Simulation summary

| Formula | Symmetry | Case | Theory | Result |
|---|---|---|---|---|
| RbSmSe2 | R-3m | As on Se's site | the study of a defect (r2SCAN+rVV10, against HSE06's band edges, with one trapped carrier's self-interaction removed) | defect's formation energy in mid-gap, under the growth that favours it 1.00 eV |
| monoclinic Ga1 In1 Te3 | Cc | neutral tellurium vacancy | r2SCAN+rVV10 | change of the net moment by a vacancy 0.00 μB |